crystal & symmetry & case & theory & theoretical E$_{g}$ (direct) [eV] \\
\hline
C10H16N2O2 & P-1 & at 0.5 GPa & HSE06+D3(BJ) & 4.201 \\